Calculated properties

| Formula | Case | Theory | Remark | 0 K thermochemical threshold energy [eV] |
|---|---|---|---|---|
| electron-induced heterolytic cleavage TaI5 → TaI4⁺ + I⁻ in the gas phase | - | CCSD(T)//ωB97X-D3(BJ) | not checked against measurements | 5.46 |
| the gas-phase dissociative ionization e⁻ + Ni(NH3) → Ni⁺ + NH3 + 2 e⁻ | - | ωB97M-V//ωB97X-D3(BJ) | not checked against measurements; a ground state's spin is unsure; spin-contaminated | 8.21 |
| gas-phase dissociative electron attachment e⁻ + SiMe3(SMe) → SiMe3⁻ + SMe | - | r²SCAN-D4//ωB97X-D3(BJ) | not checked against measurements | 2.96 |
| dissociative attachment process e + NbOCl2 → O⁻ + NbCl2 in the gas phase | - | B2GP-PLYP-D3(BJ)//ωB97X-D3(BJ) | not checked against measurements | 6.14 |
| the gas-phase ion-pair formation e⁻ + NCO → CN⁻ + O⁺ + e⁻ | parent molecule: the neutral radical of the isocyanato ligand | CCSD(T)//ωB97X-D3(BJ) | not checked against measurements | 15.34 |
| the gas-phase ion-pair formation e⁻ + Ni(NH3) → Ni⁻ + NH3⁺ + e⁻ | - | ωB97M-V//ωB97X-D3(BJ) | not checked against measurements; a ground state's spin is unsure; spin-contaminated | 9.77 |
| gas-phase ion-pair formation e⁻ + Se(OMe)2 → Se(OMe)⁻ + OCH3⁺ (rearranged) + e⁻ | - | CCSD(T)//ωB97X-D3(BJ) | not checked against measurements | 7.79 |
| electron-impact ion-pair formation from gas-phase InBr3(C2H4) producing InBr3⁻ and C2H4⁺ | - | B2GP-PLYP-D3(BJ)//ωB97X-D3(BJ) | not checked against measurements | 8.40 |
| dissociative electron ionisation of an isolated BCl(NH2)2 molecule into B(NH2)2⁺, atomic chlorine and 2 outgoing electrons | - | CCSD(T)//ωB97X-D3(BJ) | not checked against measurements | 11.11 |
| electron-induced dipolar dissociation of gaseous SiH(OH)3 into SiH(OH)2⁺ and OH⁻ | - | CCSD(T)//ωB97X-D3(BJ) | not checked against measurements | 10.88 |
| dissociative attachment of a free electron to MoOCl2 (gas phase, products MoCl2⁻ and O) | - | PBE0-D3(BJ)//ωB97X-D3(BJ) | not checked against measurements | 4.06 |
| dissociative attachment of a free electron to IrS2 (gas phase, products IrS⁻ and S) | - | r²SCAN-D4//ωB97X-D3(BJ) | not checked against measurements | 2.44 |
| gas-phase ion-pair formation e⁻ + GaH2(SMe) → GaH(SMe)⁺ + H⁻ + e⁻ | - | PBE0-D3(BJ)//ωB97X-D3(BJ) | not checked against measurements | 9.52 |
| electron-induced heterolytic cleavage CHBrI2 → CBrI2⁺ + H⁻ in the gas phase | - | PBE0-D3(BJ)//ωB97X-D3(BJ) | not checked against measurements | 10.72 |
| electron-attachment-induced AsH3 loss from gas-phase MoCl5(AsH3) giving MoCl5⁻ | - | B2GP-PLYP-D3(BJ)//ωB97X-D3(BJ) | not checked against measurements | -3.36 |
| electron-induced heterolytic cleavage SeHBr → SeH⁺ + Br⁻ in the gas phase | - | r²SCAN-D4//ωB97X-D3(BJ) | not checked against measurements | 8.64 |